ZrHg3 (110) surface (Pm-3m), terminated by 2 Hg over ZrHg and, on the other side, terminated by ZrHg over 2 Hg / r2SCAN / mean surface energy: 1.11 J/m² / mean tensile surface stress averaged over directions: 0.8 N/m
Ge3Sb2O9 (P6_3/m), self-trapped electron polaron / r2SCAN+rVV10 / trapping energy: 0.39 eV / level below conduction band: 2.48 eV / distortion energy: 2.09 eV / hopping barrier: 0.39 eV
monoclinic ZrO2, niobium-vacancy pair (Nb_Zr–V_Zr) / r2SCAN (remark: the host may rearrange around Nb_Zr–v_Zr(+1); the host may rearrange around Nb_Zr–v_Zr(0)) / transition level above valence band (+1/0): 0.81 eV
Hg2ZnSe3 (Cc) / r2SCAN+rVV10 / calculated band gap: 0.00 eV
Cu3Ti-type Cu3Sn (010) surface, terminated by half a plane of Cu over CuSn / r2SCAN / outer atoms move out from slab middle (Cu): -0.40 Å
Gd3ScO6 (R-3), (11-20) surface, ending in half a plane of Gd over O / r2SCAN / surface energy: 1.66 J/m2
LaIrSiN (P4/nmm), (100) surface, ending in LaIrSiN over LaIrSiN / r2SCAN / surface energy: 1.77 J/m2
zincblende AlAs, interstitial chromium diffusion, singly positive, unpaired electrons: 5 / RPA+ on HSE06's orbitals / migration barrier (in all three dimensions): 0.74 eV